{"formula": "As4CdSi2Zn", "sg": "I-4, tetragonal", "case": "carriers: holes", "xc": "a model fitted to full electron-phonon transport (PBEsol, on bands fitted to HSE06's, with spin-orbit coupling)", "optimised power factor S²σ for hole doping (directional mean, model calibrated on full matrix elements) [μW/(cm K²)]": 19}